First-principles data

1. BaPdN (barium palladium nitride) [P4_2/mmc, #131], neutral H_i, 24-atom supercell, referenced to the pure elements: r²SCAN formation energy 0.30 eV
2. Cu3P2O8 [R3, #146], Sb_P (site 2 of 2), sublattice concentration 1/4: r²SCAN (remark: not the ground state) ΔE_sub 4.09 eV
3. Mg3Y2 intermetallic [P4/mmm, #123], neutral Vac_Y (8-fold site), supercell size: 40 atoms: WC electronic DOS in a window of about ±0.4 eV centered on the Fermi energy 0.887 states/eV per atom
4. YbRu2Si2 (ytterbium ruthenium silicide), slab cut parallel to the (100) plane, film thickness ~8 Å: GGA-PBEsol cell length a 4.130 angstrom, unit-cell edge length b 9.523 angstrom, mean NN distance 2.487 angstrom, vertical distance between the top and bottom atoms 6.204 angstrom
5. La9In3O2 (lanthanum indium oxide) [P-3m1, #164], neutral Vac_La (13-fold site), supercell size: 28 atoms: r²SCAN+rVV10 electronic DOS in a window of about ±0.4 eV centered on the Fermi energy 0.860 states/eV per atom
6. ScCuSe2 (scandium copper selenide) [C2/m, #12]: LDA calculated energy gap 0.64 eV
7. Cr3Si-type Nb3Pt: HSE (remark: doubtful: it includes the strain energy of another functional's geometry) formation energy from the elements -0.51 eV/atom
8. Hf7TaC6N2 [Cm, #8], neutral Ta_Hf (site 6 of 7), 48-atom supercell, referenced to the pure elements: r²SCAN formation energy 0.80 eV
9. Y2RhSn intermetallic [P2_1/m, #11], (010) surface, film thickness 5.8 Å: r²SCAN+SOC (remark: doubtful: it includes the strain energy of another functional's geometry) surface energy 1.24 J/m2
10. Pt5SnSb (platinum tin antimonide) [P4/mmm, #123], neutral Vac_Sb, 28-atom supercell, referenced to the pure elements: GGA-PBEsol formation energy 3.13 eV
11. CaZr2TeO8 [Cmmm, #65], Y_Ca, sublattice concentration 1/4: GGA-PBEsol ΔE_sub -1.19 eV
12. Ag2ZnSiO4(100) surface [I-4, #82], film thickness 12.4 Å: MACE-MPA-0+D3(BJ) (machine-learned potential) surface energy 0.99 J/m2
13. ordered CdSe0.25S0.75 [Amm2, #38]: Stillinger-Weber (force field) average volume per atom 25.5 Å³ per atom
14. ordered TaW0.2Mo0.8(110) surface [P4/mmm, #123], film thickness 9.0 Å: LDA (remark: doubtful: it includes the strain energy of another functional's geometry) surface energy 3.29 J/m2
15. NbCoCuIn intermetallic [F-43m, #216], (110) surface, film thickness 10.8 Å: GGA-PBEsol electron work function 4.53 eV
16. TiNbMnRu intermetallic [F-43m, #216]: r²SCAN+rVV10 formation energy from the elements -0.38 eV/atom